Computed values

r2SCAN meta-GGA predicts that CaAg3In3 [Pmmn] has a 4d orbital population per Ag atom (occupied states) of 9.8, a DOS-weighted average of E − E_F over occupied Ag 4d states of -5.25 eV, a 5s orbital population per In atom (occupied states) of 1.3, a DOS-weighted average of E − E_F over occupied In 5s states of -5.53 eV, a 5p orbital population per In atom (occupied states) of 2.4 and a DOS-weighted average of E − E_F over occupied In 5p states of -2.82 eV.